Calculated properties

hybrid DFT (HSE06) run on hexagonal La₂Cu₂GeAl (P6̄m2, No. 187) finished: N(E) within ~0.2 eV of E_F = 0.385 states/eV per atom
DFT (r2SCAN) run on rhombohedral La₄Lu (R3̄m, No. 166), P = 2 GPa finished: N(E) within ~0.2 eV of E_F = 1.515 states/eV per atom